Calculated properties

With B3LYP-D4/C-PCM, we obtain for the first intermediate in the aqueous cleavage of the Si-O bond of Si(OSiH3)3-OSiH3 (a cluster model of SiO2) by two HF (3 further explicit waters, etchant at 1 mol/L, its parts already together, associative path; at this point: adduct) a Si-O distance (bond to the leaving group) of 1.661 Å, a Si-F distance (new bond) of 1.756 Å and an angle between the new bond and the bond to the leaving group of 89 degrees.

Calculations on interstitial Pd in WO3 (space group P21/c) (in the growth that favours it most, with chemical potentials relative to the elements of 0 eV for Pd) with r²SCAN with HSE06 band edges (remark: not converged with the cell's size; a lower state may be missing; not checked against measurements) yield a formation energy with Fermi level at valence band top (charge 0) of 2.57 eV.

Calculations on Cl on Se's site next to interstitial H in 2H-WSe2 (space group P63/mmc) (2H polytype, at the measured lattice, charge 0, Cs symmetry, local vibrational mode: the 2nd highest of 3, a bend or wag of H across its bonds to W and Cl) with r²SCAN yield a share of the mode's kinetic energy (on the defect's H) of 0.98 and an angle of the motion from the c axis (for the defect's H) of 45 degrees.

With r²SCAN, we obtain for an O atom (bonded to 2 In and 1 Ga; 3.71 Å from the defect) at an O vacancy holding one H (charge -1; as H on metal; the missing O was bonded to 2 In and 2 Ga; nearest metals Ga at 1.8 Å, In at 2.4 Å, Ga at 2.5 Å, In at 3.1 Å and In at 3.3 Å) in a-InGaZnO (In:Ga:Zn = 2:3:1) (remark: such values missed their lab check; a learned potential made the glass; it may ionize in a larger cell; metals trap two of the electrons, and in HSE06 such forms are almost never as stable as charge +1) a quadrupole coupling C_Q of ¹⁷O of 6.02 MHz and a field-gradient asymmetry η of 0.61.

With r²SCAN with a full core hole, we obtain for an O atom (neighbours Zn at 1.90 Å (which has 4 O), Zn at 1.98 Å (4 O), Zn at 2.22 Å (4 O), In at 2.32 Å (6 O)) in a-In-Zn-O (cation ratio In:Zn = 1:2) (defect-free, quenched sample 7, 1 eV broadening, energy scale calibrated to ZnO's measured peak) (remark: such values missed their lab check; a learned potential made the glass) an onset of the O K-edge absorption (where the cross-section reaches 0.25 Mb) of 531.58 eV, a centroid of the O K-edge absorption (over 528 to 548 eV) of 538.28 eV, a peak energy of the O K-edge absorption (1st of 3 peaks) of 533.5 eV, a peak energy of the O K-edge absorption (2nd of 3 peaks) of 537.9 eV and a peak energy of the O K-edge absorption (3rd of 3 peaks) of 546.4 eV.

With rev-vdW-DF2, we obtain for an ordered monolayer of the carboxylic acid C19H38O2 (R-COOH → RCOO* + ½ H2, R = octadecyl) on bare Co(0001) substrate (4.76 molecules per nm², 1 per cell) (remark: this kind of calculation missed its lab check; such tilts were far too large) a tilt of the tails from the surface normal of 35 degrees.

With r²SCAN+rVV10, we obtain for Sn at the Al position in ordered AlSb$_{0.75}$As$_{0.25}$ (space group P$\bar{4}$3m) (an ordered alloy) a Bader charge of the Sn atom (defect charge +1) of 0.51 e.

Calculations on an O atom (bonded to 2 In and 1 Ga; 3.33 Å from the defect) at an O vacancy (charge 0; the missing O was bonded to 2 In and 2 Ga; nearest metals Ga at 1.7 Å, In at 2.3 Å, Ga at 2.4 Å, In at 2.5 Å and Ga at 3.5 Å) in amorphous In-Ga oxide (In:Ga = 3:1) with r²SCAN (remark: not checked against measurements; a learned potential made the glass; the structure isn't a minimum in HSE06; it may ionize in a larger cell; with the core hole its sign may differ) yield an initial-state O 1s binding-energy shift (relative to its element's mean in the defect-free film) of -0.05 eV and an initial-state O 1s binding-energy shift (relative to the same atom without the defect) of 0.08 eV.

Calculations on Cu on Ga's site next to Sn on Ga's site in zinc-blende GaAs (space group F-43m) (in its lowest form at each charge) with HSE06 yield a change in formation energy at a hydrostatic volume change of -1.5% (charge -1, Fermi level at the valence band top) of 42 meV, a change in formation energy at a hydrostatic volume change of +1.5% (charge -1, Fermi level at the valence band top) of -43 meV, a change in formation energy at -2% biaxial strain in the (001) plane in the most favourable orientation (charge -1, Fermi level at the valence band top) of -29 meV, a change in formation energy at +2% biaxial strain in the (001) plane in the most favourable orientation (charge -1, Fermi level at the valence band top) of -213 meV, a change in formation energy at -1% strain under uniaxial stress along [110] in the most favourable orientation (charge -1, Fermi level at the valence band top) of -46 meV and a change in formation energy at +1% strain under uniaxial stress along [110] in the most favourable orientation (charge -1, Fermi level at the valence band top) of -52 meV.

Calculations on the etch step (*Ge)3Ge(OH) + H2O(g) + H2O(g) → (*Ge)2Ge(OH)2 + *GeH + H2O(g) (H2O breaking the Ge-Ge back bond, with a second H2O as the proton's relay) on H-terminated Ge(111) (one H per surface Ge atom) (1.25 nm² cell) with r²SCAN+rVV10 (remark: this method missed its lab check on barriers) yield an activation barrier (from the adsorbed state) of 2.62 eV, a transition-state energy (relative to the separated reactants) of 1.69 eV and a reverse barrier (from the adsorbed products) of 1.34 eV.

With r²SCAN+rVV10, we obtain for the band of the C-C stretch of CH3 bonded to C (mixed with the rock of CH3 bonded to C; the lower in wavenumber of 2 such; one mode per cell) at the reacting site after the step OH* + EtSH → SEt* + H2O on hydroxylated m-HfO$_2$($\bar{1}$11) (2.3 terminal OH and 2.3 μ-OH per nm²) (1.3 nm² cell) (remark: the product may have lower forms) a mean length of the stretching bonds of 1.519 Å, a Cartesian force constant between the bond's two atoms (along the bond) of 18.8 eV/Å² and a share of the named motion in the band of 42 %.

With rev-vdW-DF2, we obtain for H$_2$(ads) on (Al,Sc)-terminated Al$_3$Sc(111) with preadsorbed Al (16.4 nm⁻²) (1.16 nm² cell) a work function change on adsorption of -0.01 eV and a highest harmonic wavenumber of the adsorbate of 4260 cm-1.

With detailed balance with unit sticking on RPBE//rev-vdW-DF2, we obtain for PtI$_2$ adsorbed on the Pt (111) facet (remark: the same calculation in rev-vdW-DF2 missed its lab check on binding energies) a log10 of the desorption rate constant in s⁻¹ (200 °C) of -10.7, a log10 of the desorption rate constant in s⁻¹ (300 °C) of -5.9 and a log10 of the desorption rate constant in s⁻¹ (400 °C) of -2.5.

With harmonic transition-state theory on rev-vdW-DF2, we obtain for the reaction SiH3CH3* → CH3* + SiH3* on Ru/Si-terminated CsCl-type RuSi(110) precovered with 6.2 CO per nm² (0.97 nm² cell) (remark: this method missed its lab check on clean surfaces' barriers; it may split as it lands; the surface itself rearranges) a log10 of the forward rate constant in s⁻¹ (200 °C) of -3.8, a log10 of the forward rate constant in s⁻¹ (300 °C) of -1.0 and a log10 of the forward rate constant in s⁻¹ (400 °C) of 1.0.

With r²SCAN, we obtain for N at the O position in α-Al$_2$O$_3$ (space group R$\bar{3}$c) (net spin 0 μB at charge +3 and 1 μB at charge +2) (remark: it has rearranged away from the named sites; one charge would lose its carrier to a band; such energies were too low in their lab check) a vertical emission energy if radiative (electron capture at charge +3) of 2.25 eV and a vertical photoionization energy (hole release from charge +3) of 4.90 eV.

Calculations on a suspended 0.56 nm diameter [10$\bar{1}$0]-oriented nanowire of Re (space group P6$_3$/mmc) (8 atoms per repeat) with r²SCAN yield a share of the bulk's bonds lost in the ideal cut (bonds of up to 3.29 Å) of 46 % and a share of undercoordinated atoms in the ideal cut of 100 %.

Calculations on N2H4 adsorbed on Ru(0001) precovered with 1.9 chd per nm² (1.59 nm² cell, chd: 1,3-cyclohexadiene) with optB88-vdW//rev-vdW-DF2 (remark: the same calculation in rev-vdW-DF2 missed its lab check on clean surfaces) yield an adsorption energy (negative if bound) of -1.29 eV.

Calculations on an In atom (bonded to 6 O; 3.12 Å from the defect) at an O vacancy holding two H (charge +2; as one H on metal and a hydroxyl; the missing O was bonded to 2 In and 2 Ga; nearest metals Ga at 1.8 Å, Ga at 1.9 Å, In at 2.7 Å, In at 3.2 Å and Ga at 3.5 Å) in a-In-Ga-O (cation ratio In:Ga = 2:1) with HSE06 on r²SCAN geometries (remark: such values missed their lab check, which had only other elements; a learned potential made the glass; includes a lasting rearrangement of the glass) yield a quadrupole coupling C_Q of ¹¹⁵In of -338 MHz.

Calculations on rhenium-doped R3m InGaZnO$_4$ with a dopant concentration of 1.4×10²¹ cm⁻³ (11.1% of the gallium sites) (crystal with Ga and Zn in separate layers, periodic array of neutral dopants, at the undoped r2SCAN lattice, site symmetry m, no spin-orbit coupling) with LAK on r²SCAN geometries (remark: not checked against measurements; another form is close in energy, and other methods may prefer it) yield a band velocity relative to the undoped band's (corrected for the array's band folding, conduction band, at the level that one electron per dopant would reach) of 0.96, a spectral weight kept by the unfolded band (conduction band, at the level that one electron per dopant would reach) of 94 %, a share of the band on Re (conduction band, at the level that one electron per dopant would reach) of 3.7 % and a share of the band on the replaced atom before doping (conduction band, at the level that one electron per dopant would reach) of 1.9 %.

With HSE06 on r²SCAN geometries, we obtain for an O atom (bonded to 3 Ga; 3.54 Å from the defect) at an O vacancy (charge +2; the missing O was bonded to 2 Ga and 1 Zn; nearest metals Ga at 1.9 Å, Zn at 2.1 Å, Ga at 2.6 Å, Ga at 3.2 Å and Zn at 3.3 Å) in a-InGaZnO (In:Ga:Zn = 1:3:2) (remark: such values missed their lab check; a learned potential made the glass) a quadrupole coupling C_Q of ¹⁷O of 4.81 MHz.

With RPBE on rescaled r²SCAN geometries, we obtain for interstitial C in Pd$_2$Si (space group P$\bar{6}$2m) (under 1 bar each of CH4 and H2, if no compound forms) (remark: not checked against measurements) a log10 of the solubility in C atoms per host atom (100 °C) of -41.9, a log10 of the solubility in C atoms per host atom (400 °C) of -21.1 and a log10 of the solubility in C atoms per host atom (800 °C) of -11.2.

With r²SCAN+rVV10, we obtain for the removal of one surface atom as Rh(g) on initially bare Rh(100), after adsorbing 0.9 H per nm² (1.15 nm² cell) (remark: not checked against measurements; an upper bound; its electronic state is in doubt) a removal energy (at the easiest site found, with any ligands taken from the surface) of 6.45 eV.

With r²SCAN+rVV10, we obtain for a free-standing (110)-cut membrane of rutile-structured GeO$_2$ (P42/mnm) comprising 6 cationic layers (2×1 cell, bare) (remark: this method missed its lab check) a change from the bulk in the spacing between cation layers 1 and 2 (counted from the surface, mean of both faces) of 0.7 %, a change from the bulk in the spacing between cation layers 2 and 3 (counted from the surface, mean of both faces) of 0.2 % and a change from the bulk in the spacing between cation layers 3 and 4 (counted from the surface, mean of both faces) of -0.3 %.

With harmonic transition-state theory on rev-vdW-DF2, we obtain for the reaction Ir(CH2CHCH2)3* → Ir(CH2CHCH2)2* + CH2CHCH2* on Ir(111) precovered with 5.0 O per nm² (1.61 nm² cell) (remark: this method missed its lab check on clean surfaces' barriers; any barrier to entering the layer is left out; DFT didn't follow the whole path; may be too fast, as any rise to the separated fragments isn't counted) a log10 of the reaction probability per collision from the gas (300 °C, if the layer doesn't block it) of 0.0.